With HSE06 hybrid DFT, we obtain for monoclinic GaSc₃Lu₂N₆ [Pm] a mean distance from the Lu site to its 6 nearest neighbours of 2.327 Å.
Calculations on LuBi3Mo4N12 [C2] with HSE06 hybrid DFT yield a mean distance from the Lu site to its 6 nearest neighbours of 2.363 Å.